DFT results

ordered Ge0.25Sn0.125Si0.625 (space group #8) / HSE06 hybrid DFT / E_mix (ref. GeSi3 and GeSn3, both Cmme) 53.49 meV/atom